DFT results

Calculations on a slab model of the (101̄0) surface of Al₃IrCa₃Si₂ (ca. 12 Å thick, in the ordered crystal's own setting) with LDA yield a DOS within ~0.2 eV of EF of 0.615 states/eV per atom.